{"formula": "Rb2LiMnH6", "sg": "P-3m1, No. 164", "xc": "DFT-r2SCAN", "local magnetic moment on Mn [Bohr magnetons]": 1.58}
{"formula": "MgPtCu4", "sg": "F-43m, No. 216", "xc": "DFT-r2SCAN", "electric field gradient V_zz at Mg [×10²¹ V/m²]": 0.00, "electric field gradient V_zz at Pt [×10²¹ V/m²]": 0.00, "electric field gradient V_zz at Cu [×10²¹ V/m²]": -2.09, "electric field gradient asymmetry η at the copper nucleus": 0.00, "Cu quadrupolar coupling constant C_Q (absolute value) [MHz]": 11.1, "maximum copper nuclear quadrupole resonance (NQR) frequency [MHz]": 5.57}